DFT results

With optB88-vdW, we obtain for cubic perovskite SrTiO3 ([111] axis strained uniaxially by +2.25%) a strain energy E_s of 5.423 meV atom⁻¹ and a σ (uniaxial, tension positive) of 6.477 GPa.
Calculations on B5P3As2 in R3m, No. 160 ([0001] axis strained uniaxially by -1.5%) with GFN1-xTB (tight binding) yield a strain energy E_s of 3.147 meV atom⁻¹ and a σ (uniaxial, tension positive) of -5.460 GPa.